Calculated properties

## amorphous TiSi2O6, one N2 molecule, at one cell's lowest site, centred 3.12 Å from the nearest atom of the undisturbed glass, closest contact N to Ti 2.60 Å, at rest
r2SCAN+rVV10 results
remark: a learned potential made the glass; bonds of the glass change
largest harmonic wavenumber of the guest species with the host immobilized: 2500 cm^-1
2nd highest harmonic normal-mode frequency of the gas species with the glass network fixed: 210 cm^-1
harmonic vibrational frequency of the guest's 3rd highest mode with the glass atoms frozen: 180 cm^-1
4th highest harmonic frequency of the guest (host atoms fixed): 120 cm^-1
5th highest harmonic frequency of the guest (host atoms fixed): 90 cm^-1
6th highest harmonic frequency of the guest (host atoms fixed): 50 cm^-1